Calculated properties

Q: What does PBE0-D3(BJ)/SMD//B3LYP-D4 give for Al–P bond cleavage in Al(OH)2(H2O)-PH2 (a cluster model of AlP) by H3PO4 in aqueous solution (3 additional explicit H₂O, etchant at 1 mol L⁻¹, path starting with binding of the new group at the metal center) (remark: this method missed its lab check; the change with temperature is unreliable; the metal has fewer neighbors than in many solids, so may react far more easily than its film; the metal may hold too few waters; ωB97M-V's barriers on metals are below measured ones)?
A: The log10 of the pseudo-first-order Eyring rate constant per bond in s⁻¹ at 80 °C and 1 mol/L etchant is 8.8 and the log10 of the pseudo-first-order Eyring rate constant per bond in s⁻¹ at 160 °C and 1 mol/L etchant is 9.8.